Ba<sub>3</sub>Cl<sub>2</sub>O<sub>5</sub>Tm<sub>2</sub> in I4/mmm was studied in r²SCAN (remark: 4f levels left out), where its theoretical band gap equals 4.28 eV.
Within r2SCAN+rVV10, tolbachite (CuCl2) in C2/m is found to have a theoretical band gap of 1.14 eV.
Ba<sub>3</sub>IrO<sub>9</sub>Ru<sub>2</sub> in R-3m was studied in r²SCAN, where its theoretical band gap equals 0.00 eV.
H<sub>7</sub>IrK<sub>2</sub> in C2/c was studied in r²SCAN, where its theoretical band gap equals 4.28 eV.
Within r²SCAN, Sr2LaGaO5 in Fmmm is found to have a theoretical band gap of 3.96 eV.
CoGeNa<sub>2</sub>O<sub>4</sub> in Pc was studied in r2SCAN+U, where its theoretical band gap equals 2.33 eV.
Within r2SCAN+U, As<sub>2</sub>BaFeO<sub>8</sub> in C2/m is found to have a theoretical band gap of 0.61 eV.
Ag<sub>3</sub>BO<sub>3</sub> in R32 was studied in r²SCAN, where its theoretical band gap equals 0.00 eV.
BaCaN<sub>4</sub>Ti<sub>2</sub> in P4mm was studied in r²SCAN, where its theoretical band gap equals 1.06 eV.
perovskite F<sub>3</sub>MgNa in Pnma was studied in r²SCAN, where its theoretical band gap equals 8.04 eV.
Within r2SCAN+rVV10, As<sub>2</sub>SnZn in P-4m2 is found to have a theoretical band gap of 0.15 eV. As measured, As2SnZn (sphalerite) has a band gap of 0.7 eV (298 K, high-temperature form, approximate).
Within r²SCAN, B<sub>2</sub>CNi<sub>2</sub>Y in I4/mmm is found to have a theoretical band gap of 0.00 eV. As measured, it has a band gap of 0 eV (a metal, no gap).